Computed values

We ran GGA-PBEsol on Zr-doped Σ11 (113)[1$\bar{1}$0] symmetric tilt grain boundary in fcc Rh (solute coverage of one atom per 0.84 nm²) (remark: the same calculation in r2SCAN missed its lab check) and found that its minimum segregation energy over all sites, relative to a substitutional site in bulk Rh (negative if bound) is -0.32 eV.
When GaSb (F-43m) with 6.25% of the Ga atoms replaced by Be (1.1×10²¹ cm⁻³) (without spin-orbit coupling, r2SCAN+rVV10 cell size and shape kept as before doping, periodically spaced neutral dopants) is calculated with TASK on r²SCAN geometries (remark: not checked against measurements), the impurity scattering potential for holes (rms matrix element times cell volume) at q = 0.73 Å⁻¹ and 0.32 eV from the valence band edge is 21 eV Å³.
When the reaction SnH3* + F* + H2(g) → SnH4* + HF(g) at a top Sn atom (originally bonded to 6 F) on (001) surface of SnF$_4$ (lateral cell area of 1.65 nm²) is calculated with RPBE//r²SCAN+rVV10 (remark: not checked against measurements; a state may be metastable), the ligand uptake energy (negative = exothermic) is 0.72 eV.
When the reaction O-Co(C5H5)* + N2H4 → O-Co(NHNH2)* + CpH (co-reactant's ligand exchange; following O-H* + CoCp2 → O-Co(C5H5)* + CpH; the grafted Co is bonded to one O and one OH of the surface) on hydroxylated α-cristobalite SiO$_2$(101) with 4.9 single silanols per nm² (1.63 nm² slab cell) is calculated with HSE06-D3(BJ)//r²SCAN+rVV10 (remark: r2SCAN+rVV10 missed its lab check on barriers; a lower path may exist; a spin crossing wasn't calculated; the reference surface isn't in its lowest form), the E$_a$, largest rise from a local minimum to a saddle point is 2.06 eV and the backward barrier, largest climb from a minimum to a saddle is 0.68 eV.
When the reaction Ir(cod)(Cp)* → Ir(cod)* + (Cp)* on Ir(111) precovered with 1.2 (Cp) per nm² (1.61 nm² cell, cod: 1,5-cyclooctadiene) is calculated with harmonic transition-state theory on rev-vdW-DF2 (remark: this method missed its lab check on clean surfaces' barriers; DFT didn't follow the whole path; may be too fast, as any rise to the separated fragments isn't counted), the 200 °C forward rate constant, log10(k/s⁻¹) is 1.1, the 300 °C forward rate constant, log10(k/s⁻¹) is 3.1 and the 400 °C forward rate constant, log10(k/s⁻¹) is 4.5.
When an O atom (bonded to 2 In and 2 Zn; 2.90 Å from the defect) at an O vacancy holding two H (charge 0; as two H on metals; the missing O was bonded to 1 In and 2 Zn; nearest metals Zn at 1.9 Å, In at 2.1 Å, Zn at 2.1 Å, Zn at 2.8 Å and Zn at 3.0 Å) in a-In–Ga–Zn–O with cation ratio In:Ga:Zn = 5:1:6 is calculated with HSE06 on r²SCAN geometries (remark: such values missed their lab check; a learned potential made the glass; includes a lasting rearrangement of the glass), the ¹⁷O quadrupole coupling constant (C_Q) is 1.67 MHz.
We ran RPBE ΔSCF on r²SCAN+rVV10 geometries on a surface Ti atom (bonded to 5 N, and to Zn of the adsorbate; 0.1 Å below the adsorbate-free surface's top heavy atom) beside the adsorbed product of the step ZnEt* → Zn* + Et* (earlier: ZnEt2 dissociates at its bond to Et) on pristine TiN (100) facet (adsorption density 0.86 nm⁻²) (remark: its lab check passed, but had no case like this; the product may have lower forms) and found that its Ti 2p3/2 core-level shift with respect to the substrate line is 0.02 eV.
We ran TASK on C on Si's site with added H near the interface of SiO2 on the polar faces of 4H-SiC (3.8 Å into the 4H-SiC from interface 2, the C face, (000-1), of 4H-SiC against SiO2) (remark: one site in one model; shallow levels aren't counted; the passivant doesn't stay bonded at the defect) and found that its equilibrium charge state for E$_F$ = E$_{VBM}$ of 4H-SiC is 1 e and its thermodynamically stable charge state with the Fermi level at the 4H-SiC CBM is -1 e.
We ran r²SCAN+rVV10//rev-vdW-DF2 on I* on Si-terminated TaSi$_2$(10$\bar{1}$2) with Ta preadsorbed at a coverage of 17.7 nm⁻² (simulation cell of 1.53 nm² in the surface plane) (remark: the same calculation in rev-vdW-DF2 missed its lab check on clean surfaces; the surface itself rearranges; the layer has a lower arrangement that the search missed) and found that its chemisorption or physisorption energy (negative if bound) is -4.49 eV.
We ran r²SCAN+rVV10 + harmonic transition-state theory on rescaled rev-vdW-DF2 geometries and vibrations on outward diffusion of H at the Al-terminated γ-TiAl(110) surface (indices of the four-atom cell, the most weakly bound atom of an adsorbed layer of 10.2 H atoms/nm² (7 per cell), with the others left on the surface, from its most stable site 2.15 to 5 Å deep to that up to 2.15 Å deep, no tunneling) (remark: not checked against measurements; the slab may have a lower magnetic state) and found that its log10 k (k in s⁻¹) at 200 °C is 5.9, its log10 k (k in s⁻¹) at 300 °C is 7.1 and its log10 k (k in s⁻¹) at 400 °C is 8.0.
We ran optB88-vdW//rev-vdW-DF2 on AlHF adsorbed on Al-terminated D023-ZrAl$_3$(110) (remark: the same calculation in rev-vdW-DF2 missed its lab check) and found that its E$_f$ relative to Al(s) and HF(g) is -2.25 eV.
We ran harmonic transition-state theory on r²SCAN+rVV10//rev-vdW-DF2 on the reaction MoO2I2* + Al* → MoO2I* + AlI* on Mo(111) (remark: the same calculation in rev-vdW-DF2 missed its lab check on barriers; a pose with a barely broken bond is lower; the barrier may be far too high, as the path may not begin at the reactant's lowest pose) and found that its log10 of the backward rate constant in site⁻¹ s⁻¹ at 300 °C and unit coverages is 8.0.
We ran r²SCAN on HSE06 geometries on the v$_{O}$–Mg$_{Hf}$ center in ordered Hf$_{0.5}$Zr$_{0.5}$O$_2$ (space group Pc, #7) (polar orthorhombic phase, Hf and Zr in alternate (001) planes, charge +1, spin 1/2, on the O site with 2 Hf and 1 Zr at a mean 2.11 Å, about C1 symmetry, nucleus: O with 1 Mg at 2.06 Å, 2 Zr at 2.10 to 2.23 Å and 1 Hf at 2.21 Å, 2.84 Å from the atom with the most spin) (remark: this charge is never the stable one; in a test radical the isotropic part was over 25% off the all-electron value) and found that its Fermi contact hyperfine coupling a$_{iso}$ of ¹⁷O is -5.42 MHz and its anisotropic ¹⁷O hyperfine coupling constant b (A∥ = a + 2b) is -4.90 MHz.
When the Ti$_{Si}$–P$_{Si}$ center in beta-trisilicon tetranitride (space group P6$_3$/m, #176) (charge 0, spin 1/2, about C1 symmetry, nucleus: P with 4 N at 1.58 to 1.67 Å, part of the defect, 3.01 Å from the atom with the most spin) is calculated with HSE, the N↑ − N↓ in the atom's Voronoi cell is 0.010 electrons, the site-projected net spin of s character (PAW sphere) is 0.005 electrons and the site-projected net spin of p character (PAW sphere) is 0.006 electrons.
When a Si atom (in H2ISi; bonded to 2 H and I, and to P of the surface) of reacted SiH2I2 (split into H2ISi (on In and P) and I (on In)) on pristine InP (110) facet (adsorption density 0.68 nm⁻²) is calculated with HSE06 ΔSCF on r²SCAN+rVV10 geometries (remark: its lab check passed, but had no case like this; other products may be lower), the BE(Si 2p3/2) relative to E$_{vac}$ of the surface prior to adsorption (single-line experimental calibration) is 106.29 eV.
When a Ga atom (bonded to 5 O; to 4 O without the defect; 3.94 Å from the defect) at interstitial H (charge +1; as a hydroxyl; nearest metals Ga at 2.4 Å, Ga at 2.6 Å, Ga at 2.9 Å, Ga at 2.9 Å and In at 3.1 Å) in amorphous In-Ga-O with In:Ga = 1:5 is calculated with r²SCAN (remark: not checked against measurements; a learned potential made the glass; includes a lasting rearrangement of the glass; without the cell's charged background, about 0.2 eV higher per unit of positive charge; with the core hole its sign may differ), the Ga 1s binding energy shift without final-state effects, relative to the Ga average in the defect-free film is 0.22 eV and the initial-state gallium 1s core-electron binding energy minus that of the same atom without the defect is -0.17 eV.
When niobium metal (space group Im$\bar{3}$m, #229) (under uniaxial tension along [111], all other stress components relaxed) is calculated with GGA-PBEsol (remark: the same calculation in r2SCAN missed its lab check; in r2SCAN an instability sets in before the peak), the ideal strength in tension (first peak of the true stress vs. strain curve) is 29.0 GPa.
We ran rev-vdW-DF2//r²SCAN+rVV10 on the reaction NH2* → NH* + H* (ligand's decomposition on a metal; following NH3 → NH2* + H) on clean tungsten (110) surface (1.13 nm² slab cell) (remark: not checked against measurements) and found that its E$_a$ is 0.59 eV and its reverse activation barrier E$_a$(rev) is 1.50 eV.
When a substrate-free layer, 0.67 nm thick, parallel to the (100) plane of tantalum monocarbide (space group Fm$\bar{3}$m, #225) (conduction along [001] at 300 K, 3 atomic planes thick) is calculated with RPBE on rescaled r²SCAN geometries (remark: not checked against measurements), the G$_{ball}$/W is 7.68 G₀/nm, the ballistic conductance per unit area is 0.882 ×10¹⁵ S/m², the ballistic G/A as a fraction of the bulk value is 0.950 and the conductivity relative to bulk at the same constant relaxation time is 0.770.
We ran LAK on r²SCAN geometries on a Ga atom (bonded to 5 O at 1.85 to 2.06 Å) in amorphous Ga-Zn-O with Ga:Zn = 1:2 (defect-free, melt-quenched sample 5) (remark: such values missed their lab check; a learned potential made the glass) and found that its ⁷¹Ga QCC (C_Q) is 12.8 MHz.
We ran harmonic transition-state theory on r²SCAN+rVV10//rev-vdW-DF2 on the reaction WOF$_4$* → WF$_4$* + O* on Si-terminated tetragonal WSi$_2$(112) precovered with 3.2 N(CH$_3$)$_2$ per nm² (simulation cell of 1.24 nm² in the surface plane) (remark: the same calculation in rev-vdW-DF2 missed its lab check on clean surfaces' barriers; the barrier may be too high, as the path starts above the reactants' lowest state; the surface itself rearranges; a lower path, on which other bonds change too, may exist; only an estimate, as no saddle converged; may be too fast, as any rise to the separated fragments isn't counted; further bonds break past the saddle) and found that its 200 °C forward rate constant, log10(k/s⁻¹) is 1.8, its 300 °C forward rate constant, log10(k/s⁻¹) is 3.4 and its 400 °C forward rate constant, log10(k/s⁻¹) is 4.5.
When an O atom (bonded to 2 In and 2 Zn; 4.00 Å from the defect) at interstitial H (charge -1; as H on metal; nearest metals In at 1.8 Å, In at 2.0 Å, Zn at 2.5 Å, Zn at 2.7 Å and In at 2.9 Å) in a-In–Ga–Zn–O with cation ratio In:Ga:Zn = 5:1:3 is calculated with r²SCAN (remark: not checked against measurements; a learned potential made the glass; usually not the lowest form at this charge; without the cell's charged background, about 0.2 eV higher per unit of positive charge; with the core hole its sign may differ), the O 1s binding energy shift without final-state effects, relative to the O average in the defect-free film is -0.23 eV and the initial-state oxygen 1s core-electron binding energy minus that of the same atom without the defect is -0.21 eV.
We ran HSE on an O vacancy with added NH near the interface of HfO2/SiO2 on Si(001) (model 2) (d = 0.0 Å into Si, interface 1: upper Si(001)/SiO$_2$) (remark: one site in one model; the passivant doesn't stay bonded at the defect) and found that its net spin magnetic moment in charge state -2 is 0.00 μB.
We ran r²SCAN ΔSCF on r²SCAN+rVV10 geometries on a C atom (in C9H21O3Ti; bonded to H, O and 2 C; C-O 1.41 Å, C-C 1.52 Å) of the adsorbed product of the step O-H* + Ti(OiPr)4 → O-Ti(OiPr)3* + iPrOH on hydroxylated β-Ga$_2$O$_3$(010) (5.8 terminal OH/nm², 5.8 bridging OH/nm²) (adsorption density 0.73 nm⁻²) (remark: not checked against measurements; the product may have lower forms) and found that its core-level C 1s binding-energy shift (relative to C bonded to H, O and 2 C in gaseous Ti(OiPr)4) is 0.22 eV, its initial-state part of the C 1s shift (relative to C bonded to H, O and 2 C in gaseous Ti(OiPr)4) is 1.07 eV and its final-state (screening) part of the C 1s shift (relative to C bonded to H, O and 2 C in gaseous Ti(OiPr)4) is -0.85 eV.